First-principles data

Q: What does r²SCAN give for an O atom (bonded to 2 In and 1 Zn; 1.86 Å from the defect) at interstitial H (charge +1; as a hydroxyl; nearest metals In at 2.5 Å, In at 2.5 Å, In at 2.7 Å, Zn at 3.0 Å and In at 3.3 Å) in amorphous In-Ga-Zn oxide (In:Ga:Zn = 2:1:2) (remark: not checked against measurements; a learned potential made the glass; without the cell's charged background, about 0.2 eV higher per unit of positive charge; with the core hole its sign may differ)?
A: The initial-state O 1s binding-energy shift (relative to its element's mean in the defect-free film) is 0.11 eV and the initial-state O 1s binding-energy shift (relative to the same atom without the defect) is 0.41 eV.

Q: What does r²SCAN give for an O atom (bonded to 3 In; 3.61 Å from the defect) at an O vacancy (charge 0; the missing O was bonded to 3 In; nearest metals In at 2.1 Å, In at 2.2 Å, In at 2.8 Å, In at 3.6 Å and In at 3.6 Å) in In-Ga-Zn oxide (amorphous, 10:1:1 metal atomic ratio) (remark: not checked against measurements; a learned potential made the glass; it may ionize in a larger cell; includes a lasting rearrangement of the glass; with the core hole its sign may differ)?
A: The initial-state O 1s binding-energy shift (relative to its element's mean in the defect-free film) is -0.31 eV and the initial-state O 1s binding-energy shift (relative to the same atom without the defect) is -0.34 eV.

Task: estimate the r²SCAN result for an O atom (neighbours Zn at 1.85 Å (which has 3 O), Zn at 1.89 Å (4 O), Zn at 1.89 Å (4 O); 3.74 Å from the defect) at an O vacancy (charge 0; the missing O was bonded to 1 In and 3 Zn; nearest metals Zn at 1.8 Å, Zn at 1.9 Å, In at 2.2 Å, Zn at 2.8 Å and Zn at 3.4 Å) in amorphous oxide of In and Zn in the atomic ratio 1:3 (remark: not checked against measurements; a learned potential made the glass; with the core hole its sign may differ).
Answer: initial-state O 1s binding-energy shift (relative to its element's mean in the defect-free film) -0.12 eV and initial-state O 1s binding-energy shift (relative to the same atom without the defect) -0.40 eV

Q: What does r²SCAN give for an O atom (bonded to 4 Ga; 2.57 Å from the defect) at an O vacancy with one H 3.7 Å away (charge -1; as H on metal; the missing O was bonded to 1 In and 2 Ga; the metals nearest to the vacant site are In at 1.5 Å, In at 2.0 Å, In at 2.4 Å, In at 3.3 Å and Ga at 3.3 Å) in amorphous oxide of In and Ga in the atomic ratio 1:1 (remark: not checked against measurements; a learned potential made the glass; it may ionize in a larger cell; metals trap two of the electrons, and in HSE06 such forms are almost never as stable as charge +1; without the cell's charged background, about 0.2 eV higher per unit of positive charge; with the core hole its sign may differ)?
A: The initial-state O 1s binding-energy shift (relative to its element's mean in the defect-free film) is 0.44 eV and the initial-state O 1s binding-energy shift (relative to the same atom without the defect) is -0.12 eV.

Q: What does r²SCAN give for an O atom (bonded to 1 In and 3 Ga; to 3 Ga without the defect; 3.89 Å from the defect) at an O vacancy holding one H (charge -1; as H on metal; the missing O was bonded to 1 In and 3 Ga; nearest metals Ga at 1.7 Å, Ga at 1.9 Å, Ga at 2.2 Å, In at 2.5 Å and Ga at 3.4 Å) in amorphous oxide of In and Ga in the atomic ratio 1:2 (remark: not checked against measurements; a learned potential made the glass; it may ionize in a larger cell; metals trap two of the electrons, and in HSE06 such forms are almost never as stable as charge +1; without the cell's charged background, about 0.2 eV higher per unit of positive charge; with the core hole its sign may differ)?
A: The initial-state O 1s binding-energy shift (relative to its element's mean in the defect-free film) is -0.08 eV and the initial-state O 1s binding-energy shift (relative to the same atom without the defect) is -0.22 eV.

Task: estimate the r²SCAN result for an O atom (bonded to 2 Ga and 1 Zn; 3.38 Å from the defect) at an O vacancy (charge +2; the missing O was bonded to 2 Ga and 1 Zn; nearest metals Ga at 1.6 Å, Ga at 2.4 Å, Zn at 2.8 Å, Ga at 3.4 Å and Ga at 3.6 Å) in amorphous Ga-Zn oxide (Ga:Zn = 5:1) (remark: not checked against measurements; a learned potential made the glass; without the cell's charged background, about 0.2 eV higher per unit of positive charge; with the core hole its sign may differ).
Answer: initial-state O 1s binding-energy shift (relative to its element's mean in the defect-free film) 0.09 eV and initial-state O 1s binding-energy shift (relative to the same atom without the defect) -0.16 eV

Task: estimate the r²SCAN result for an O atom (bonded to 3 Ga; 2.67 Å from the defect) at an O vacancy (charge +2; the missing O was bonded to 1 In and 2 Ga; nearest metals In at 1.9 Å, Ga at 2.0 Å, Ga at 2.6 Å, Ga at 2.7 Å and In at 3.3 Å) in amorphous oxide of In and Ga in the atomic ratio 1:5 (remark: not checked against measurements; a learned potential made the glass; includes a lasting rearrangement of the glass; without the cell's charged background, about 0.2 eV higher per unit of positive charge; with the core hole its sign may differ).
Answer: initial-state O 1s binding-energy shift (relative to its element's mean in the defect-free film) 0.44 eV and initial-state O 1s binding-energy shift (relative to the same atom without the defect) 0.60 eV

Task: estimate the r²SCAN result for an O atom (bonded to 4 Zn; 3.39 Å from the defect) at interstitial H (charge -1; as a hydroxyl; nearest metals Zn at 2.3 Å, Zn at 2.4 Å, Zn at 2.6 Å, Ga at 2.6 Å and Zn at 2.6 Å) in amorphous Ga-Zn oxide (Ga:Zn = 1:5) (remark: not checked against measurements; a learned potential made the glass; metals trap two of the electrons, and in HSE06 such forms are almost never as stable as charge +1; includes a lasting rearrangement of the glass; without the cell's charged background, about 0.2 eV higher per unit of positive charge; with the core hole its sign may differ).
Answer: initial-state O 1s binding-energy shift (relative to its element's mean in the defect-free film) 0.26 eV and initial-state O 1s binding-energy shift (relative to the same atom without the defect) 0.10 eV

Q: What does r²SCAN give for an O atom (bonded to 2 In and 2 Zn; 2.57 Å from the defect) at an O vacancy with one H 2.1 Å away (charge -1; as H on metal; the missing O was bonded to 1 In and 3 Zn; the metals nearest to the vacant site are Zn at 1.6 Å, Zn at 1.9 Å, In at 2.0 Å, Zn at 2.7 Å and Zn at 3.3 Å) in In-Ga-Zn oxide (amorphous, 3:1:1 metal atomic ratio) (remark: not checked against measurements; a learned potential made the glass; it may ionize in a larger cell; metals trap two of the electrons, and in HSE06 such forms are almost never as stable as charge +1; without the cell's charged background, about 0.2 eV higher per unit of positive charge; with the core hole its sign may differ)?
A: The initial-state O 1s binding-energy shift (relative to its element's mean in the defect-free film) is 0.04 eV and the initial-state O 1s binding-energy shift (relative to the same atom without the defect) is 0.23 eV.

Task: estimate the r²SCAN result for an O atom (bonded to 1 In and 2 Ga; 3.94 Å from the defect) at an O vacancy (charge +2; the missing O was bonded to 2 In and 2 Zn; nearest metals In at 1.8 Å, Zn at 2.0 Å, Zn at 2.3 Å, In at 3.0 Å and Ga at 3.3 Å) in In-Ga-Zn oxide (amorphous, 2:3:1 metal atomic ratio) (remark: not checked against measurements; a learned potential made the glass; without the cell's charged background, about 0.2 eV higher per unit of positive charge; with the core hole its sign may differ).
Answer: initial-state O 1s binding-energy shift (relative to its element's mean in the defect-free film) -0.27 eV and initial-state O 1s binding-energy shift (relative to the same atom without the defect) -0.55 eV

Task: estimate the r²SCAN result for an O atom (bonded to 2 Ga and 2 Zn; 3.05 Å from the defect) at an O vacancy (charge 0; the missing O was bonded to 1 Ga and 2 Zn; nearest metals Ga at 1.4 Å, Zn at 1.5 Å, Zn at 1.8 Å, Ga at 3.3 Å and Ga at 3.4 Å) in amorphous oxide of Ga and Zn in the atomic ratio 1:1 (remark: not checked against measurements; a learned potential made the glass; with the core hole its sign may differ).
Answer: initial-state O 1s binding-energy shift (relative to its element's mean in the defect-free film) 0.49 eV and initial-state O 1s binding-energy shift (relative to the same atom without the defect) -0.14 eV

Task: estimate the r²SCAN result for an O atom (bonded to 1 In and 2 Ga; 3.00 Å from the defect) at an O vacancy with one H 2.1 Å away (charge -1; as H on metal; the missing O was bonded to 2 Ga and 1 Zn; the metals nearest to the vacant site are Ga at 1.4 Å, Ga at 1.4 Å, Zn at 1.9 Å, Ga at 3.8 Å and In at 3.8 Å) in amorphous InGaZnO₄ with a low mass density of 5.24 g cm⁻³ (remark: not checked against measurements; a learned potential made the glass; metals trap two of the electrons, and in HSE06 such forms are almost never as stable as charge +1; without the cell's charged background, about 0.2 eV higher per unit of positive charge; with the core hole its sign may differ).
Answer: initial-state O 1s binding-energy shift (relative to its element's mean in the defect-free film) 0.17 eV and initial-state O 1s binding-energy shift (relative to the same atom without the defect) 0.05 eV

Task: estimate the r²SCAN result for an O atom (bonded to 1 Ga and 3 Zn; 3.17 Å from the defect) at interstitial H (charge -1; as a hydroxyl; nearest metals Zn at 2.3 Å, Ga at 2.5 Å, Ga at 3.1 Å, Zn at 3.4 Å and Ga at 3.4 Å) in amorphous oxide of Ga and Zn in the atomic ratio 2:1 (remark: not checked against measurements; a learned potential made the glass; metals trap two of the electrons; without the cell's charged background, about 0.2 eV higher per unit of positive charge; with the core hole its sign may differ).
Answer: initial-state O 1s binding-energy shift (relative to its element's mean in the defect-free film) 0.48 eV and initial-state O 1s binding-energy shift (relative to the same atom without the defect) 0.00 eV

Task: estimate the r²SCAN result for an O atom (bonded to 1 Ga and 3 Zn; 2.99 Å from the defect) at an O vacancy holding one H (charge +1; as H on metal; the missing O was bonded to 1 Ga and 3 Zn; nearest metals Ga at 1.7 Å, Zn at 2.2 Å, Zn at 2.3 Å, Zn at 2.6 Å and Zn at 3.4 Å) in amorphous oxide of Ga and Zn in the atomic ratio 1:2 (remark: not checked against measurements; a learned potential made the glass; without the cell's charged background, about 0.2 eV higher per unit of positive charge; with the core hole its sign may differ).
Answer: initial-state O 1s binding-energy shift (relative to its element's mean in the defect-free film) 0.28 eV and initial-state O 1s binding-energy shift (relative to the same atom without the defect) 0.03 eV

Q: What does r²SCAN give for an O atom (bonded to 1 In, 1 Ga and 2 Zn; 2.93 Å from the defect) at an O vacancy holding one H (charge -1; as H on metal; the missing O was bonded to 1 In, 1 Ga and 2 Zn; nearest metals Ga at 1.9 Å, Zn at 2.1 Å, In at 2.4 Å, Zn at 2.6 Å and In at 3.3 Å) in In-Ga-Zn oxide (amorphous, 1:1:4 metal atomic ratio) (remark: not checked against measurements; a learned potential made the glass; it may ionize in a larger cell; metals trap two of the electrons, and in HSE06 such forms are almost never as stable as charge +1; without the cell's charged background, about 0.2 eV higher per unit of positive charge; with the core hole its sign may differ)?
A: The initial-state O 1s binding-energy shift (relative to its element's mean in the defect-free film) is 0.38 eV and the initial-state O 1s binding-energy shift (relative to the same atom without the defect) is 0.08 eV.

Q: What does r²SCAN give for an O atom (bonded to 4 In; 2.77 Å from the defect) at interstitial H (charge -1; as H on metal; nearest metals In at 1.8 Å, In at 1.8 Å, Ga at 3.0 Å, Ga at 3.1 Å and In at 3.3 Å) in amorphous oxide of In and Ga in the atomic ratio 2:1 (remark: not checked against measurements; a learned potential made the glass; usually not the lowest form at this charge; without the cell's charged background, about 0.2 eV higher per unit of positive charge; with the core hole its sign may differ)?
A: The initial-state O 1s binding-energy shift (relative to its element's mean in the defect-free film) is -0.37 eV and the initial-state O 1s binding-energy shift (relative to the same atom without the defect) is -0.01 eV.

Q: What does r²SCAN give for an O atom (bonded to 1 In, 1 Ga and 1 Zn; 3.07 Å from the defect) at an O vacancy holding one H (charge +1; as H on metal; the missing O was bonded to 1 In, 1 Ga and 1 Zn; nearest metals Ga at 1.9 Å, In at 2.1 Å, Zn at 2.2 Å, Ga at 3.5 Å and Zn at 3.6 Å) in amorphous In-Ga-Zn oxide (In:Ga:Zn = 1:4:1) (remark: not checked against measurements; a learned potential made the glass; without the cell's charged background, about 0.2 eV higher per unit of positive charge; with the core hole its sign may differ)?
A: The initial-state O 1s binding-energy shift (relative to its element's mean in the defect-free film) is 0.01 eV and the initial-state O 1s binding-energy shift (relative to the same atom without the defect) is 0.31 eV.

Q: What does r²SCAN give for an O atom (bonded to 1 In and 2 Ga; to 1 In, 2 Ga and 1 Zn without the defect; 2.33 Å from the defect) at an O vacancy (charge 0; the missing O was bonded to 1 In and 2 Ga; nearest metals Ga at 1.4 Å, Ga at 1.5 Å, In at 3.3 Å, In at 3.4 Å and Ga at 3.5 Å) in In-Ga-Zn oxide (amorphous, 1:2:1 metal atomic ratio) (remark: not checked against measurements; a learned potential made the glass; includes a lasting rearrangement of the glass; with the core hole its sign may differ)?
A: The initial-state O 1s binding-energy shift (relative to its element's mean in the defect-free film) is -0.45 eV and the initial-state O 1s binding-energy shift (relative to the same atom without the defect) is -0.18 eV.

Q: What does r²SCAN give for an O atom (bonded to 1 In and 3 Zn; 2.91 Å from the defect) at interstitial H (charge -1; as H on metal; nearest metals Zn at 1.7 Å, Zn at 1.7 Å, Zn at 2.1 Å, Zn at 2.6 Å and In at 3.1 Å) in amorphous oxide of In and Zn in the atomic ratio 1:5 (remark: not checked against measurements; a learned potential made the glass; usually not the lowest form at this charge; without the cell's charged background, about 0.2 eV higher per unit of positive charge; with the core hole its sign may differ)?
A: The initial-state O 1s binding-energy shift (relative to its element's mean in the defect-free film) is -0.30 eV and the initial-state O 1s binding-energy shift (relative to the same atom without the defect) is -0.10 eV.

Q: What does r²SCAN give for an O atom (bonded to 3 Ga; 3.29 Å from the defect) at interstitial H (charge -1; as H on metal; nearest metals Ga at 1.6 Å, Ga at 1.9 Å, Ga at 2.9 Å, Ga at 3.0 Å and Ga at 3.4 Å) in amorphous Ga2O3 (remark: not checked against measurements; a learned potential made the glass; usually not the lowest form at this charge; includes a lasting rearrangement of the glass; without the cell's charged background, about 0.2 eV higher per unit of positive charge; with the core hole its sign may differ)?
A: The initial-state O 1s binding-energy shift (relative to its element's mean in the defect-free film) is -0.80 eV and the initial-state O 1s binding-energy shift (relative to the same atom without the defect) is -0.07 eV.

Task: estimate the r²SCAN result for an O atom (bonded to 3 In and 1 Zn; 3.04 Å from the defect) at interstitial H (charge -1; as H on metal; nearest metals In at 1.8 Å, Ga at 2.5 Å, Zn at 2.7 Å, In at 3.0 Å and Ga at 3.1 Å) in In-Ga-Zn oxide (amorphous, 3:2:1 metal atomic ratio) (remark: not checked against measurements; a learned potential made the glass; usually not the lowest form at this charge; without the cell's charged background, about 0.2 eV higher per unit of positive charge; with the core hole its sign may differ).
Answer: initial-state O 1s binding-energy shift (relative to its element's mean in the defect-free film) -0.03 eV and initial-state O 1s binding-energy shift (relative to the same atom without the defect) -0.10 eV

Q: What does r²SCAN give for an O atom (bonded to 3 In; 2.80 Å from the defect) at an O vacancy holding two H (charge +2; as one H on metal and a hydroxyl; the missing O was bonded to 1 In, 2 Ga and 1 Zn; nearest metals Ga at 1.7 Å, Zn at 2.0 Å, In at 2.2 Å, Ga at 2.9 Å and In at 3.8 Å) in amorphous In-Ga-Zn oxide (In:Ga:Zn = 2:1:1) (remark: not checked against measurements; a learned potential made the glass; without the cell's charged background, about 0.2 eV higher per unit of positive charge; with the core hole its sign may differ)?
A: The initial-state O 1s binding-energy shift (relative to its element's mean in the defect-free film) is 0.17 eV and the initial-state O 1s binding-energy shift (relative to the same atom without the defect) is 0.27 eV.

Q: What does r²SCAN give for an O atom (neighbours Zn at 1.93 Å (which has 4 O), Zn at 1.96 Å (4 O), Ga at 2.00 Å (5 O), Ga at 2.08 Å (5 O); 2.51 Å from the defect) at interstitial H (charge -1; as H on metal; nearest metals Ga at 1.6 Å, Zn at 2.3 Å, Zn at 2.4 Å, Ga at 2.7 Å and Zn at 3.1 Å) in In-Ga-Zn oxide (amorphous, 1:3:2 metal atomic ratio) (remark: not checked against measurements; a learned potential made the glass; usually not the lowest form at this charge; without the cell's charged background, about 0.2 eV higher per unit of positive charge; with the core hole its sign may differ)?
A: The initial-state O 1s binding-energy shift (relative to its element's mean in the defect-free film) is -0.23 eV and the initial-state O 1s binding-energy shift (relative to the same atom without the defect) is -0.53 eV.

Task: estimate the r²SCAN result for an O atom (bonded to 3 Ga; 3.05 Å from the defect) at an O vacancy holding one H (charge +1; as H on metal; the missing O was bonded to 1 In, 1 Ga and 2 Zn; nearest metals Zn at 1.9 Å, Zn at 2.0 Å, Ga at 2.4 Å, In at 2.4 Å and Zn at 2.9 Å) in In-Ga-Zn oxide (amorphous, 1:3:6 metal atomic ratio) (remark: not checked against measurements; a learned potential made the glass; without the cell's charged background, about 0.2 eV higher per unit of positive charge; with the core hole its sign may differ).
Answer: initial-state O 1s binding-energy shift (relative to its element's mean in the defect-free film) 0.28 eV and initial-state O 1s binding-energy shift (relative to the same atom without the defect) 0.05 eV

Q: What does r²SCAN give for an O atom (bonded to 2 In and 2 Zn; 3.79 Å from the defect) at an O vacancy with one H 3.4 Å away (charge -1; as H on metal; the missing O was bonded to 3 In and 1 Zn; the metals nearest to the vacant site are Zn at 1.6 Å, In at 1.9 Å, In at 1.9 Å, In at 2.8 Å and In at 3.4 Å) in amorphous In-Zn oxide (In:Zn = 1:1) (remark: not checked against measurements; a learned potential made the glass; it may ionize in a larger cell; metals trap two of the electrons, and in HSE06 such forms are almost never as stable as charge +1; without the cell's charged background, about 0.2 eV higher per unit of positive charge; with the core hole its sign may differ)?
A: The initial-state O 1s binding-energy shift (relative to its element's mean in the defect-free film) is -0.39 eV and the initial-state O 1s binding-energy shift (relative to the same atom without the defect) is 0.01 eV.

Task: estimate the r²SCAN result for an O atom (bonded to 4 In; 3.07 Å from the defect) at interstitial H (charge -1; as a hydroxyl; nearest metals Zn at 2.4 Å, Zn at 2.5 Å, In at 2.7 Å, In at 2.8 Å and In at 3.0 Å) in amorphous oxide of In and Zn in the atomic ratio 2:1 (remark: not checked against measurements; a learned potential made the glass; metals trap two of the electrons, and in HSE06 such forms are almost never as stable as charge +1; includes a lasting rearrangement of the glass; without the cell's charged background, about 0.2 eV higher per unit of positive charge; with the core hole its sign may differ).
Answer: initial-state O 1s binding-energy shift (relative to its element's mean in the defect-free film) 0.10 eV and initial-state O 1s binding-energy shift (relative to the same atom without the defect) -0.59 eV

Q: What does r²SCAN give for an O atom (bonded to 3 In and 2 Zn; 2.92 Å from the defect) at interstitial H (charge +1; as a hydroxyl; nearest metals In at 2.5 Å, Zn at 2.6 Å, In at 2.6 Å, Zn at 2.7 Å and Zn at 2.8 Å) in In-Ga-Zn oxide (amorphous, 2:1:3 metal atomic ratio) (remark: not checked against measurements; a learned potential made the glass; without the cell's charged background, about 0.2 eV higher per unit of positive charge; with the core hole its sign may differ)?
A: The initial-state O 1s binding-energy shift (relative to its element's mean in the defect-free film) is -0.22 eV and the initial-state O 1s binding-energy shift (relative to the same atom without the defect) is 0.17 eV.

Q: What does r²SCAN give for an O atom (bonded to 1 In and 3 Zn; 2.50 Å from the defect) at interstitial H (charge -1; as a hydroxyl; nearest metals Zn at 2.5 Å, In at 2.8 Å, Zn at 2.9 Å, Zn at 3.1 Å and In at 3.1 Å) in amorphous oxide of In and Zn in the atomic ratio 1:2 (remark: not checked against measurements; a learned potential made the glass; it may ionize in a larger cell; metals trap two of the electrons, and in HSE06 such forms are almost never as stable as charge +1; without the cell's charged background, about 0.2 eV higher per unit of positive charge; with the core hole its sign may differ)?
A: The initial-state O 1s binding-energy shift (relative to its element's mean in the defect-free film) is -0.37 eV and the initial-state O 1s binding-energy shift (relative to the same atom without the defect) is 0.15 eV.

Task: estimate the r²SCAN result for an O atom (bonded to 3 In and 1 Ga; 3.30 Å from the defect) at an O vacancy holding two H (charge +2; as one H on metal and a hydroxyl; the missing O was bonded to 3 In and 1 Ga; nearest metals In at 2.1 Å, Ga at 2.2 Å, In at 2.2 Å, In at 2.5 Å and In at 3.4 Å) in amorphous oxide of In and Ga in the atomic ratio 3:1 (remark: not checked against measurements; a learned potential made the glass; without the cell's charged background, about 0.2 eV higher per unit of positive charge; with the core hole its sign may differ).
Answer: initial-state O 1s binding-energy shift (relative to its element's mean in the defect-free film) 0.07 eV and initial-state O 1s binding-energy shift (relative to the same atom without the defect) 0.28 eV

Q: What does r²SCAN give for an O atom (bonded to 1 In, 1 Ga and 2 Zn; 3.14 Å from the defect) at an O vacancy holding one H (charge -1; as H on metal; the missing O was bonded to 1 In and 2 Zn; nearest metals Zn at 1.8 Å, Zn at 2.0 Å, In at 2.1 Å, In at 3.3 Å and Ga at 3.4 Å) in amorphous In-Ga-Zn oxide (In:Ga:Zn = 3:1:2) (remark: not checked against measurements; a learned potential made the glass; it may ionize in a larger cell; metals trap two of the electrons, and in HSE06 such forms are almost never as stable as charge +1; without the cell's charged background, about 0.2 eV higher per unit of positive charge; with the core hole its sign may differ)?
A: The initial-state O 1s binding-energy shift (relative to its element's mean in the defect-free film) is 0.47 eV and the initial-state O 1s binding-energy shift (relative to the same atom without the defect) is 0.03 eV.